crystal	system	theory	remark	transition level above valence band of In0.5Ga0.5As (-2/-3) [eV]	transition level below conduction band of In0.5Ga0.5As (-2/-3) [eV]	transition level above valence band of amorphous Al2O3 (-2/-3) [eV]	transition level below conduction band of amorphous Al2O3 (-2/-3) [eV]
vacant In site near the boundary between Al$_2$O$_3$ and In$_{0.5}$Ga$_{0.5}$As(110)	distance 2.6 Å into In$_{0.5}$Ga$_{0.5}$As from interface 2, (110) lower face of In$_{0.5}$Ga$_{0.5}$As meeting Al$_2$O$_3$, site coordinated by 4 As	HSE06 hybrid DFT	one site in one model; one charge is only metastable; includes a wider rearrangement of the stack; the carrier is trapped on other atoms nearby; the defect moves or rebonds away from this site; not converged with the cell's size; a charge may be bound only by the small cell; an unsure charge correction; this method missed its lab check	0.57	-0.05	3.87	1.57